When an ordered monolayer of the carboxylic acid C13H10O2 (R-COOH → RCOO* + H*, R = biphenyl-4-yl, H* on a surface anion) on clean (1̄11) surface of monoclinic HfO₂ (2.29 molecules per nm², 1 per cell) is calculated with rev-vdW-DF2 (remark: not checked against measurements), the reaction energy per molecule relative to the uncoated surface and gas-phase molecules (negative = favorable) is -3.06 eV and the SAM formation energy per area vs the unfunctionalized surface and gas-phase precursor (favorable when negative) is -7.0 eV/nm².
When an ordered monolayer of the carboxylic acid C12H24O2 (R-COOH → RCOO* + ½ H2, R = undecyl) on clean W(110) single-crystal surface (4.04 molecules per nm², 2 per cell) is calculated with rev-vdW-DF2 (remark: not checked against measurements), the reaction energy per molecule relative to the uncoated surface and gas-phase molecules (negative = favorable) is -2.94 eV, the SAM formation energy per area vs the unfunctionalized surface and gas-phase precursor (favorable when negative) is -11.9 eV/nm² and the work function Φ of the uncoated substrate is 5.12 eV.
We ran optB88-vdW on rev-vdW-DF2 geometries on an ordered monolayer of the carboxylic acid C12H25NO2 (R-COOH → RCOO* + ½ H2, R = 11-aminoundecyl) on clean Cu(111) single-crystal surface (5.21 molecules per nm², 2 per cell) (remark: not checked against measurements) and found that its reaction energy per molecule relative to the uncoated surface and gas-phase molecules (negative = favorable) is -2.04 eV.
When an ordered monolayer of the phosphonic acid C12H11O3P (R-PO(OH)2 → RPO3H* + ½ H2, R = biphenyl-4-yl) on clean Mo(110) single-crystal surface (3.58 molecules per nm², 1 per cell) is calculated with rev-vdW-DF2 (remark: not checked against measurements), the reaction energy per molecule relative to the uncoated surface and gas-phase molecules (negative = favorable) is -3.34 eV, the SAM formation energy per area vs the unfunctionalized surface and gas-phase precursor (favorable when negative) is -12.0 eV/nm² and the work function Φ of the uncoated substrate is 4.83 eV.